First-principles data

## rutile SnO2 (P42/mnm), Y on Sn's site
r2SCAN with HSE06 band edges results
remark: further charges may be stable
(0/−) charge transition level above the VBM: 0.87 eV
(0/−) charge transition level below the CBM: 1.97 eV

## orthorhombic CuMgVO4 (Cmcm), Al_{Mg} defect
r2SCAN with HSE06 band edges results
remark: further charges may be stable
emission FWHM at room temperature for hole capture in charge state 0: 0.45 eV